Simulation summary

With DFT-r2SCAN, we obtain for the (11-20) face of La2 Y3 [#166] (film thickness 7.2 Å) a surface energy γ of 1.0 J/m^2.
Calculations on Ba3 La1 O4 [#31] with DFT-PBEsol (remark: without LO-TO splitting) yield a highest Γ-point phonon frequency of 426 1/cm.